Simulation summary

LDA gives Pb2CGe (P-4m2) a θD^el of 215.2 K.